Calculated properties

formula; case; functional; remark; electron affinity (from the bulk band edge, mean of both faces) [eV]
a free-standing (112) film of 3 cation layers cut from tetragonal (P42/nmc) ZrO2; indexed on a 3.6 × 3.6 × 5.2 Å cell, bare, held to its symmetry; HSE06 on r2SCAN+rVV10 geometries; "not checked against measurements; keeps its phase only while its symmetry is held; the k-mesh can miss a band edge"; 1.47
unsupported (-101) nanosheet comprising 8 cationic layers of m-HfO2 (P21/c); clean surface, 2×1 supercell; r2SCAN+rVV10; "not checked against measurements; the k-mesh can miss a band edge"; 2.49
isolated slab with 6 metal-atom layers built from bulk non-polar Pbcn Hf0.5Zr0.5O2 in the (001) orientation; hkl relative to a 5.0 Å × 5.7 Å × 5.2 Å cell, alternating Hf and Zr cation planes, each surface covered with 1 H2O per 28 Å² cell; one-shot HSE06 on r2SCAN+rVV10 orbitals and geometries; "not checked against measurements; sensitive to the arrangement of H; the k-mesh can miss a band edge"; 1.07